DFT results

RPBE//r²SCAN+rVV10 predicts that the removal of one surface atom as GaBr3(g) on GaN(10-10), with one OH on each top Ga and one H on each top N, after replacing 4.1 OH per nm² by Br (0.99 nm² cell) (remark: not checked against measurements; an upper bound) has a removal energy of the most easily removed site found, with surface species providing any ligands of 4.06 eV.
PBEsol ΔSCF on r²SCAN+rVV10 geometries gives an O atom (in C11H10Co2O5; bonded to C, and to Mo of the surface; one of 2 alike) of the adsorbed product of the step CCTBA → CO* + C11H10Co2O5* (CCTBA dissociates at its Co-C bond) on bare Mo(110) (coverage 0.89 per nm²) (remark: not checked against measurements; the product may have lower forms) a ΔEB(O 1s) + Φ(adsorbate-free surface), relative to gaseous Co2(CO)6(HC≡CtBu), O bonded to C of -3.76 eV.
RPBE ΔSCF on r²SCAN+rVV10 geometries gives a surface Si atom (bonded to 3 Co and 2 Si, and to Br and Ti of the adsorbate; 0.1 Å below the adsorbate-free surface's top heavy atom) beside reacted TiBr4 (split into Br3Ti (on Co and Si) and Br (on Co and Si)) on bare CoSi2(111), ending in a Si-Co-Si trilayer (coverage 0.91 per nm²) (remark: its lab check passed, but had no case like this; other products may be lower) an EB(Si 2p3/2) (EF = 0, calibrated to one experimental line) of 99.54 eV and a binding energy offset of the silicon 2p3/2 photoemission peak from the substrate's own peak of 0.04 eV.
DFT-PBEsol gives a single iridium atom on the (110) face of niobium (remark: the same calculation in r2SCAN+rVV10 missed its lab check on metal adatoms) an energy of adsorption from the free atom (negative for stable adsorption) of -8.333 eV.
r²SCAN with HSE06 band edges predicts that a scandium dopant on a gallium site in cubic ordered Ga0.875Al0.125As (space group No. 216) (ordered alloy, Wyckoff 24g, coordinated by 4 As at an average 2.46 Å, chemical potentials set to the elemental phases (all Δμ = 0)) (remark: not checked against measurements) has a defect formation energy with EF halfway between the VBM and CBM of -0.67 eV and a q minimizing the formation energy E_f(q) at EF = Eg/2 above the VBM of 0.00 e.
RPBE + harmonic transition-state theory on rescaled r²SCAN geometries and vibrations predicts that helium interstitial migration in orthorhombic TiSi2 (space group No. 63) (slowest axis ∥ [010]) (remark: not checked against measurements; the barrier within one plane is at rougher settings; most of the impurity would be trapped at vacancies, so a measured diffusivity would be lower; reaching this path from the most stable site may cost more) has a log₁₀[D(100 °C)/(m² s⁻¹)] of -25.7, a log₁₀[D(400 °C)/(m² s⁻¹)] of -16.2, a log₁₀[D(800 °C)/(m² s⁻¹)] of -11.8, an Arrhenius activation energy Ea of diffusion at 400 °C of 1.59 eV and a common logarithm of the diffusion frequency factor D₀ in m²/s at 400 °C of -4.3.
hybrid DFT (HSE06) predicts that V_Ga near the interface of pseudomorphic Al0.25Ga0.75N on GaN(0001) (depth 3.6 Å in GaN, interface 1 = Ga-polar (0001) GaN meeting Al0.25Ga0.75N, 4 N nearest neighbours) (remark: one site in one model; the defect moves or rebonds away from this site; includes a wider rearrangement of the stack; this method missed its lab check) has a U_eff = E(q+1) + E(q−1) − 2E(q) at q = +3 of 0.78 eV.
rev-vdW-DF2 predicts that the transition state for diffusion of N into the stepped Rh(211) surface (the most weakly bound atom of an adsorbed layer of 5.6 N atoms/nm² (4 per cell), with the others left on the surface, between its most stable site up to 2.15 Å deep and that 2.15 to 4.3 Å deep) has a smaller of the two nitrogen normal-mode frequencies transverse to the reaction path with the host immobilized of 629 cm^-1 and a higher of the two N vibrational frequencies perpendicular to the path (host atoms fixed) of 759 cm^-1.
DFT (r2SCAN) predicts that an In atom (bonded to 5 O; 3.29 Å from the defect) at an O vacancy with one H 2.5 Å away (charge -1; as H on metal; the missing O was bonded to 2 In, 1 Ga and 1 Zn; the metals nearest to the vacant site are In at 1.8 Å, In at 1.9 Å, In at 2.7 Å, In at 3.3 Å and Ga at 3.6 Å) in amorphous InGaZnO_x (In/Ga/Zn molar ratio 5/1/3) (remark: not checked against measurements; a learned potential made the glass; it may ionize in a larger cell; metals trap two of the electrons, and in HSE06 such forms are almost never as stable as charge +1; without the cell's charged background, about 0.2 eV higher per unit of positive charge; with the core hole its sign may differ) has an In 1s BE shift (initial state only) vs. mean In BE of the defect-free film of 0.30 eV and a ΔEB(In 1s, initial state) with respect to the same site in the defect-free cell of -0.11 eV.
r²SCAN+rVV10 predicts that a bilayer of WSiGeN4 (N-Si-N-W-N-Ge-N from the bottom) on MoSi2N4 sliding from AbBcBbA BaAcAaB to AbBcBbA CbBaBbC stacking (registry given bottom first, anions in caps, strained to a shared lattice constant a) (remark: not checked against measurements) has an interlayer binding energy (in AbBcBbA BaAcAaB stacking) of 29.81 meV/Å², a sliding barrier (out of AbBcBbA BaAcAaB stacking) of 44.97 meV per unit cell, a sliding barrier per area (out of AbBcBbA BaAcAaB stacking) of 6.102 meV/Å², a sliding barrier (out of AbBcBbA CbBaBbC stacking) of 0.60 meV per unit cell and a peak interlayer shear stress (out of AbBcBbA BaAcAaB stacking) of 1275 MPa.
rev-vdW-DF2 predicts that SiH3SiHSiH3 adsorbed on Si-terminated tetragonal WSi2(112) precovered with 6.4 Br per nm² (1.24 nm² cell) (remark: the surface itself rearranges; the layer rearranges into a higher form than its reference, and a lower one may exist; the layer has a lower arrangement that the search missed) has a sum of net atomic Bader charges over the adsorbate of 0.12 e, a work function shift upon adsorption of -0.18 eV and a highest harmonic vibrational frequency of the adsorbate of 2185 cm^-1.
PBEsol on r²SCAN geometries gives Ag on Zr's site in amorphous ZrB2 (mean over sites) (remark: not checked against measurements; a learned potential made the glass; some hops differ from the host atom's; some hops end in hardly any well; sites were chosen for an easy hop of the host's atom) a Q − Q_self for the vacancy hop, with Zr as the self-diffusing atom (barrier difference less binding) of -1.26 eV.
ωB97M-V/C-PCM//B3LYP-D4 gives the aqueous cleavage of the Zr-O bond of Zr(OH)2F-OZr(OH)3 (a cluster model of ZrO2) by HF2⁻ (3 further explicit waters, etchant at 1 mol/L, an alternative to the lowest path found, a path on which the metal first binds the new group) (remark: this method missed its lab check; the metal has fewer neighbors than in many solids, so may react far more easily than its film; the metal may hold too few waters; ωB97M-V's barriers on metals are below measured ones; forms with a further bridge, which can be much lower, were left out) a free energy of activation ΔG_act (25 °C, max. rise from reactants or any prior minimum) of 70.4 kJ mol⁻¹.
hybrid DFT (HSE06) predicts that a boron dopant on an aluminum site next to a boron dopant on an aluminum site in w-AlN (charge +1, spin 1/2, about C1 symmetry, nucleus: Al with 4 N at 1.87 to 1.94 Å, 1.94 Å from the atom with the most spin) has an aluminum-27 nuclear quadrupole coupling eQV_zz/h of 5.52 MHz, a quadrupole asymmetry parameter of 0.53, a spin density integrated over the atom's Voronoi cell of 0.000 electrons, a s-orbital spin population in the atom's PAW sphere of -0.003 electrons, a spin-up minus spin-down p occupation in the atom's PAW sphere of -0.005 electrons and a Nd↑ − Nd↓ in the atom's PAW sphere of 0.004 electrons.
RPBE//rev-vdW-DF2 gives the reaction 12/5 Ti5Si3(s) + Ti(CH3)Cl3(g) → 9/5 Ti5Si4(s) + 3/2 TiCl2(s) + 3/2 TiH2(s) + TiC(s) (remark: this method missed its lab check, putting depositions too far uphill) an electronic reaction energy ΔEr of -0.80 eV, a free energy of reaction, ΔGr, at 200 °C and a partial pressure of 1 bar for each gas of 0.52 eV, a free energy of reaction, ΔGr, at 300 °C and a partial pressure of 1 bar for each gas of 0.82 eV and a free energy of reaction, ΔGr, at 400 °C and a partial pressure of 1 bar for each gas of 1.12 eV.
r²SCAN+rVV10 predicts that a surface Pd atom (bonded to 9 Pd, and to C and Al of the adsorbate; 0.2 Å above the adsorbate-free surface's top heavy atom) beside the adsorbed product of the step AlMe3 → AlMe2* + Me* on clean Pd(111) surface (surface concentration Γ = 0.95 nm⁻²) (remark: the product may have lower forms) has a Pd-Pd bond length (min) of 2.75 Å, a longest Pd–Pd bond of 2.91 Å, a Pd–C bond length to the adsorbate of 2.13 Å and a Pd–Al bond length to the adsorbate of 2.48 Å.